Computed values

Calculations on tetragonal Al₃P₂As (space group P-4m2) with AM05 yield a hole mass (harmonic mean over directions) of 0.328 m_e.